single-layer Ga$_{2}$S$_{3}$ with an α-In$_{2}$Se$_{3}$-type structure, -1% biaxial, fixed-lattice uniform switching path, beginning with the fourfold metal below and sixfold above, s the path length in all atomic coordinates by r2SCAN+rVV10 (remark: not checked against measurements) → voltage of the top-side vacuum with respect to the bottom-side vacuum at a path length s of 0.3 Å -1.62 V, voltage of the top-side vacuum with respect to the bottom-side vacuum at a path length s of 0.58 Å -1.52 V, voltage of the top-side vacuum with respect to the bottom-side vacuum at a path length s of 0.86 Å -1.29 V, voltage of the top-side vacuum with respect to the bottom-side vacuum at a path length s of 1.14 Å -0.97 V, voltage of the top-side vacuum with respect to the bottom-side vacuum at a path length s of 1.42 Å -0.61 V, voltage of the top-side vacuum with respect to the bottom-side vacuum at a path length s of 1.69 Å -0.28 V